Calculated properties

Compound & Case & Functional & CBM depth below vacuum [eV] \\
\hline
1T-platinum diselenide & ultrathin sheet, 2 layers & PBE+D3(BJ) & 4.6 \\